First-principles data

We ran transition-state theory on optB88-vdW//r²SCAN+rVV10 (no better than guessing on published processes) on the initial uptake of tricarbonyl(trimethylenemethane)ruthenium after the inhibitor 1-hexyne (100 Pa; a full layer wherever it stays) on bare TiN(100) versus amorphous SiO2 with 4.1 OH per nm² (precursor at 10 Pa) (remark: r2SCAN+rVV10 missed its lab check on sticking probabilities; first steps on ideal surfaces, not a film's selectivity; one patch of a glass that a learned potential made; the limits are for a further step that takes 1 s or no time; the reference surface relaxed to a lower form; the slab has a lower form; this approach missed its lab check on selectivity; uptake on TiN(100) is rough) and found that its lower bound on log10 of the TiN(100):SiO₂ uptake-rate ratio at 150 °C is -29.3, its lower bound on log10 of the TiN(100):SiO₂ uptake-rate ratio at 250 °C is -26.1, its lower bound on log10 of the TiN(100):SiO₂ uptake-rate ratio at 350 °C is -23.8, its upper limit of log10 of the uptake rate on TiN(100) over that on SiO₂ at 150 °C is -28.1, its upper limit of log10 of the uptake rate on TiN(100) over that on SiO₂ at 250 °C is -20.8 and its upper limit of log10 of the uptake rate on TiN(100) over that on SiO₂ at 350 °C is -15.5.